Computed values

beta-MoB₂, substitutional manganese impurity at the molybdenum site (Mn_Mo), 1 in every 8 substituted by PET-OMat-S (machine-learned potential) -> ΔE_sub 0.69 eV
Cs2BiF6 in P-3m1, (10-10) surface, 16.8 Å film by HSE06 hybrid DFT (remark: doubtful: it includes the strain energy of another functional's geometry) -> specific surface energy 0.13 J/m²
Hf₃TiNb₂CoSb₂ in Amm2 by r2SCAN+rVV10 -> E_form -0.39 eV per atom
V3C in Pnma by DFT (PBEsol) -> V/N 10.7 Å³/atom
barium lanthanum silicide BaLaSi₂ in Cmcm, (100) surface, 4.6 Å thick film by r2SCAN meta-GGA -> average nearest-neighbour interatomic distance 2.792 Å, distance between the top and bottom atomic planes of the slab 4.123 Å, minimum atomic pair distance r_min 2.435 Å
francium thallium rhodium fluoride Fr₂TlRhF₆ in Fm3̄m, (110) surface, 6.5 Å thick film by TM -> CBM depth below vacuum 2.27 eV
ruthenium thallium fluoride RuTlF₆ in R3̄, substitutional titanium impurity at the ruthenium site (Ti_Ru), 1 in every 4 substituted by r2SCAN meta-GGA -> unit cell dimension a 5.443 Å, unit cell dimension c 15.45 Å, average distance from the dopant site to its 6 nearest neighbors 1.876 Å, volume change per atom -3.073 %
barium tin telluride Ba₂SnTe₃ in C2/c, (001) surface, 18.1 Å thick film by HSE06 hybrid DFT -> average nearest-neighbour interatomic distance 3.127 Å, distance between the top and bottom atomic planes of the slab 16.82 Å, minimum atomic pair distance r_min 2.932 Å
yttrium chromium carbide Y₂Cr₂C₃ in C2/m, (010) surface, 6.7 Å thick film by rMS-RPBEl (remark: doubtful: it includes the strain energy of another functional's geometry) -> specific surface energy 1.96 J/m²
orthorhombic perovskite BaTiO₃, substitutional chromium impurity at the titanium site (Cr_Ti), 1 in every 8 substituted by DFT (PBEsol) -> ΔE_sub 4.24 eV
braggite PdPt₃S₄, neutral palladium-on-sulfur antisite defect (Pd_S), periodic cell with 32 atoms by PBE0 -> calculated largest eigenvalue gap in the neighborhood of the Fermi level 1.592 eV, calculated ε(lowest unoccupied) − ε(highest occupied) 1.592 eV
silver aluminum oxide AgAlO₂ in P6₃/mmc by DD-RSH-CAM -> calculated largest eigenvalue gap in the neighborhood of the Fermi level 3.617 eV, calculated ε(lowest unoccupied) − ε(highest occupied) 3.617 eV; vs expt.: AgAlO2 (β, cristobalite type): band gap 2.83 eV
U-W compound U₂W in I4/mmm, (100) surface, 6.8 Å thick film by r2SCAN+SOC (remark: doubtful: it includes the strain energy of another functional's geometry) -> specific surface energy 2.29 J/m²
magnesium cadmium zinc selenide MgCdZnSe₃ in Imm2 by DFT (PBEsol) -> unit cell dimension a 4.146 Å, length of lattice vector b 4.154 Å, unit cell dimension c 17.74 Å
MnFe in P-3m1 by DFT (PBEsol) -> electronic density of states near the Fermi level (within about 0.4 eV) 1.162 states/eV per atom, enthalpy of mixing ΔH_mix with respect to pure P6/mmm iron and P6/mmm manganese -42.02 meV per atom
zirconium vanadium tin selenide ZrVSnSe₆ in Cm, sheet, layer count 1 by DFT-LDA -> vacuum work function 5.68 eV
chalcopyrite CdSiAs₂ in I4̄2d, substitutional molybdenum impurity at the cadmium site (Mo_Cd), 1 in every 8 substituted by PBE0 (remark: doubtful) -> calculated largest eigenvalue gap in the neighborhood of the Fermi level 1.689 eV; vs expt.: undoped CdSiAs2 (chalcopyrite, I-42d): band gap 1.55 eV (298 K, direct)
calcium aluminum fluoride CaAlF₆ in Fm3̄m, neutral aluminum vacancy (V_Al), periodic cell with 32 atoms by DFT-LDA -> electronic density of states near the Fermi level (within about 0.4 eV) 1.345 states/eV per atom
NaZnP in P63/mmc, neutral Na vacancy, 24-atom cell, from the pure elements by MACE-MPA-0 (machine-learned potential) -> formation energy E_f 1.25 eV
Ta3W in P4/mmm by r2SCAN meta-GGA -> V/N 17.4 Å³/atom
La3MnFeSb3O14 in R-3m by DFT (PBEsol) -> E_form -2.23 eV per atom
Nb8Sn in I4/mmm by r2SCAN meta-GGA -> V/N 18.5 Å³/atom
Mg-Sc-In compound MgSc₄In₃ in Pmma, neutral indium vacancy (V_In) (site 3 of 3), periodic cell with 32 atoms by r2SCAN meta-GGA -> electronic density of states near the Fermi level (within about 0.4 eV) 0.817 states/eV per atom
cadmium mercury selenide Cd₄HgSe₅ in I4̄m2 by Stillinger-Weber (force field) (remark: without LO-TO splitting) -> highest Γ-point phonon frequency 257 cm-1